Calculated properties

La2TeI2 (R-3m); isotropic Eliashberg theory in PBEsol; superconducting temperature by isotropic Eliashberg theory: 0.1 K